Compound, Symmetry, System, Method, Remark, Result
As2O9S2, P21/c, -, MACE-MPA-0+D3(BJ) (machine-learned potential), without LO-TO splitting, top optical phonon 1226 cm⁻¹
Al2NiPt4Ru3, Amm2, -, PBEsol, -, energy of formation -0.3 eV per atom
ordered Mg0.2Hg0.8S, P63mc, -, optB88-vdW, doubtful: it includes the strain energy of another functional's geometry, energy of formation -0.6 eV per atom
AuCu2Pd3Pt2, C2/m, under uniaxial strain of +1.2% in the [010] direction, EAM (force field), -, "energy relative to the unstrained cell 0.580 meV/atom; uniaxial stress, positive in tension 1.109 GPa"
C8CrTa4WZr2, P-1, ε_biax = -1.5% in the (001) plane, r²SCAN, -, volume 11 Å³ per atom
LaO4W, C2/c, -, rMS-RPBEl, -, theoretical band gap 0.0 eV
FePdN2, I-42d, -, r²SCAN, -, volume 11 Å³ per atom
AuBi2Ni9, P4/mmm, -, SevenNet-l3i5 (machine-learned potential), -, elastic constant C44 59.44 GPa; Poisson's ratio (Hill average) 0.353; longitudinal speed of sound in a polycrystal 4.411 km/s; transverse speed of sound in a polycrystal 2.100 km/s; elastic Debye temperature 295.2 K